DFT results

Pb3V2O8 (R-3m); r2SCAN+rVV10; energy of formation -2.09 eV/atom; vs observed: Pb3V2O8 (P21/c): formation enthalpy = -2374 kJ/mol (298 K)